Simulation summary

Crystal, Space group, System, Functional, Remark, Result
m-HfO2, -, "lutetium-on-hafnium substitution adjacent to an oxygen vacancy defect (LuHf–VO), O site, CN = 3 (Hf), d_avg = 2.08 Å, M = 0 μB (q = +1), 1 μB (q = 0), metastable at q = 0", r2SCAN, "from an extrapolated curve; such barriers missed their lab check, and real ones can be far lower", "height of the crossing point above the initial-state minimum in the configuration coordinate diagram, electron capture at q = +1 0.01 eV"
4H-SiC, P63mc, "F on C's site next to a vacancy of C, on the quasi-cubic site of C and the quasi-cubic site of C, net spin 0 μB at charge +3 and 1 μB at charge +2, in a metastable form at charge +3", HSE06, "from an extrapolated curve; such barriers missed their lab check, and real ones can be far lower", "height of the crossing point above the initial-state minimum in the configuration coordinate diagram, electron capture at q = +3 1.15 eV"